Compound & Symmetry & Case & Functional & Result \\
\hline
tetragonal PdAuSb$_{4}$ & P4/mmm & - & PBEsol & density of states within about 0.4 eV of the Fermi level 0.376 states/eV per atom; shear modulus (Hill average) 10.61 GPa; Young's modulus (Hill average) 30.65 GPa; elastic constant C11 106.8 GPa; elastic constant C12 89.75 GPa; elastic constant C13 79.23 GPa \\
Sc4Ag2ZnAl & R-3m & - & SCAN+rVV10 & density of states within about 0.4 eV of the Fermi level 0.753 states/eV per atom \\
filled skutterudite YFe$_{4}$P$_{12}$ & - & - & PBEsol & density of states within about 0.4 eV of the Fermi level 0.492 states/eV per atom; shear modulus (Hill average) 122.1 GPa; Young's modulus (Hill average) 297.1 GPa; elastic constant C11 350.9 GPa; elastic constant C12 87.20 GPa; elastic constant C44 115.9 GPa \\
rhombohedral Pt$_{2}$Te$_{3}$ & R$\bar{3}$m & substitutional Ga on the Pt site (next to 6 Te), 6.25% Ga-doped & HSE06 & density of states within about 0.4 eV of the Fermi level 0.238 states/eV per atom \\
orthorhombic Co$_{2}$Pt$_{7}$ & Fmmm & substitutional Ir on the Co site, substitution level 1/6 & r2SCAN & density of states within about 0.4 eV of the Fermi level 0.828 states/eV per atom; spin polarisation near the Fermi level -17.46 %; net spin moment of the cell 18.29 μB; largest spin moment on one atom 2.330 μB \\
tetragonal Ca$_{2}$PtAuN & P4/mmm & neutral Pt on the Au site, 30-site supercell & HSE06 & density of states within about 0.4 eV of the Fermi level 0.344 states/eV per atom \\
tetragonal Pt$_{3}$Al & I4/mcm & substitutional Mg on the Al site, 25% Mg-doped & LDA & density of states within about 0.4 eV of the Fermi level 0.638 states/eV per atom \\
hexagonal TiS & P$\bar{6}$m2 & - & v2-sregTM & density of states within about 0.4 eV of the Fermi level 0.293 states/eV per atom \\
monoclinic ZrVS$_{4}$ & Pc & - & r2SCAN & density of states within about 0.4 eV of the Fermi level 0.218 states/eV per atom; spin polarisation near the Fermi level 80.70 %; largest spin moment on one atom 1.314 μB \\
monoclinic CaCu$_{4}$Al$_{7}$Pb & C2 & two solute atoms near each other & HSE06 & density of states within about 0.4 eV of the Fermi level 0.223 states/eV per atom \\
Mg3La3Au2In & P31m & - & PBEsol & density of states within about 0.4 eV of the Fermi level 0.749 states/eV per atom \\
Ta8VMo & Cm & - & HSE06 & density of states within about 0.4 eV of the Fermi level 0.987 states/eV per atom; energy of mixing from V9Mo and Ta9Mo in the C2/m structure 16.19 meV/atom \\